Within PBE+D3, an Al4Sr(100) slab [I4/mmm, no. 139] (8.8 Å thin film) (remark: doubtful: it includes the strain energy of another functional's geometry) is found to have a surface energy per unit area of 0.98 J/m².